* 2H-S2W (space group P63/mmc, No. 194), Nb replacing W, growth conditions chosen to minimise the dopant's formation energy, chemical potentials of -3.17 eV (Nb) and -2.24 eV (W) referenced to the elements: r2SCAN+rVV10 with HSE06 band edges (remark: not checked against measurements) defect formation energy of the -1 charge state for EF at the valence band edge 0.20 eV, formation energy for EF in the middle of the band gap -0.59 eV
* MgO (space group Fm-3m), interstitial Ag, with the pure elements as reservoirs: HSE06 (remark: a lower state may be missing; not checked against measurements) defect formation energy of the -1 charge state for EF at the valence band edge 18.58 eV
* HfO4Zr (space group Cmmm, No. 65), Si replacing O, site 4g, 1 × Hf + 2 × Zr, mean distance 2.10 Å, all Δμ = 0 relative to the elemental phases: HSE06 (remark: not checked against measurements) defect formation energy of the +4 charge state for EF at the valence band edge -6.58 eV, defect formation energy of the 0 charge state for EF at the valence band edge 10.23 eV, defect formation energy of the -2 charge state for EF at the valence band edge 18.90 eV, defect formation energy of the -3 charge state for EF at the valence band edge 23.62 eV, defect formation energy of the -4 charge state for EF at the valence band edge 28.47 eV
* Al7BN8 (space group Cm), interstitial Cl, an ordered alloy, in the growth that favours it most, with chemical potentials relative to the elements of -1.63 eV for Cl: r2SCAN with HSE06 band edges (remark: a lower state may be missing; the host itself is unstable; the chemical potentials are unsure; the guest may have taken a host atom's site; not checked against measurements) defect formation energy of the +2 charge state for EF at the valence band edge 0.81 eV, defect formation energy of the +1 charge state for EF at the valence band edge 2.16 eV, formation energy for EF in the middle of the band gap 4.70 eV
* zinc-blende GaAs (space group F-43m), Ir on Ga's site, in the growth that favours it most, with chemical potentials relative to the elements of -0.69 eV for Ir and -0.42 eV for Ga: r2SCAN with HSE06 band edges (remark: not checked against measurements) defect formation energy of the +2 charge state for EF at the valence band edge 1.97 eV, defect formation energy of the +1 charge state for EF at the valence band edge 2.06 eV, defect formation energy of the 0 charge state for EF at the valence band edge 2.61 eV, defect formation energy of the -1 charge state for EF at the valence band edge 3.60 eV, defect formation energy of the -2 charge state for EF at the valence band edge 5.02 eV, defect formation energy of the -3 charge state for EF at the valence band edge 6.98 eV
* m-HfO2, Sr replacing Hf, growth conditions chosen to minimise the dopant's formation energy, chemical potentials of -5.72 eV (Sr) and -9.21 eV (Hf) referenced to the elements: r2SCAN with HSE06 band edges + a polaron self-interaction correction (remark: not checked against measurements) defect formation energy of the -1 charge state for EF at the valence band edge 5.49 eV
* normal spinel Al2MgO4, B in an interstitial position, optimal growth conditions for doping, B at -0.02 eV on a chemical-potential scale where the pure element is 0: r2SCAN with HSE06 band edges (remark: a lower state may be missing; an unsure finite-size correction; not checked against measurements) defect formation energy of the +3 charge state for EF at the valence band edge -7.04 eV, defect formation energy of the -3 charge state for EF at the valence band edge 27.30 eV, formation energy for EF in the middle of the band gap 3.73 eV
* zinc-blende AlP (space group F-43m, No. 216), F replacing P, growth conditions chosen to minimise the dopant's formation energy, chemical potentials of -5.17 eV (F) and -1.49 eV (P) referenced to the elements: r2SCAN with HSE06 band edges (remark: not checked against measurements) defect formation energy of the +2 charge state for EF at the valence band edge 0.38 eV, defect formation energy of the +1 charge state for EF at the valence band edge 1.57 eV, defect formation energy of the 0 charge state for EF at the valence band edge 2.79 eV, formation energy for EF in the middle of the band gap 2.67 eV
* AlAs4In3 (space group P-43m, No. 215), Cr in an interstitial position, ordered alloy, at the chemical-potential limit that minimizes the defect formation energy, μ_Cr = -0.08 eV referenced to the element: r2SCAN+rVV10 with HSE06 band edges (remark: a lower state may be missing; the defect may not keep this charge in a larger cell; not checked against measurements) defect formation energy of the +3 charge state for EF at the valence band edge 0.94 eV
* As2Se3 (space group C2/m, No. 12), La replacing As, 4i Wyckoff site, 3 Se neighbours, mean distance 2.47 Å, most favourable growth conditions, Δμ_La = -5.7 eV and Δμ_As = 0 eV relative to the elemental phases: r2SCAN+rVV10 with HSE06 band edges (remark: not checked against measurements) defect formation energy of the 0 charge state for EF at the valence band edge 0.70 eV, formation energy for EF in the middle of the band gap 0.70 eV
* AlN, W replacing Al, growth conditions chosen to minimise the dopant's formation energy, chemical potentials of 0 eV (W) and -2.23 eV (Al) referenced to the elements: r2SCAN with HSE06 band edges (remark: not checked against measurements) defect formation energy of the +2 charge state for EF at the valence band edge -2.05 eV, defect formation energy of the +1 charge state for EF at the valence band edge 0.28 eV, defect formation energy of the 0 charge state for EF at the valence band edge 4.46 eV, defect formation energy of the -1 charge state for EF at the valence band edge 9.16 eV, defect formation energy of the -2 charge state for EF at the valence band edge 14.32 eV, formation energy for EF in the middle of the band gap 3.07 eV
* bixbyite In2O3, K replacing In, substitutional 8a site bonded to 6 O, mean bond length at the site 2.18 Å, chemical-potential limit that minimises the formation energy, μ_K − μ_K(elemental) = -2.09 eV, μ_In − μ_In(elemental) = -2.98 eV: r2SCAN with HSE06 band edges (remark: not checked against measurements) defect formation energy of the -2 charge state for EF at the valence band edge 7.28 eV